Task: estimate the r2SCAN result for Ba2Ca2Hf2O7(O2) (space group P21).
Answer: mean surface energy of the equilibrium shape 0.73 J/m², share of the equilibrium shape on its main form of face 51 %, flatness of the equilibrium shape 1.88 and formation energy of a 5 nm particle -3.096 eV per atom

Q: What does r²SCAN+rVV10 give for VMn (space group Pm-3m) (face: (1 0 0))?
A: The mean surface energy of the equilibrium shape is 2.62 J/m², the share of the equilibrium shape on its main form of face is 50 %, the flatness of the equilibrium shape is 1, the elongation of the equilibrium shape is 1, the sphericity of the equilibrium shape is 0.96 and the formation energy of a 5 nm particle is 0.030 eV per atom.